* interstitial O near the interface of monoclinic HfO2(001) on amorphous SiO2, 2.1 Å into the monoclinic HfO2 from interface 1, bonded to 1 O at charge +2, bonded to 1 Hf + 2 Si at charge -2: HSE (remark: one site in one model; shallow levels aren't counted; includes a wider rearrangement of the stack; the defect moves or rebonds away from this site; its depth differs with its charge) most stable charge state for EF at the valence band maximum of monoclinic HfO2 2 e, equilibrium charge state q for EF at the monoclinic HfO2 CBM -2 e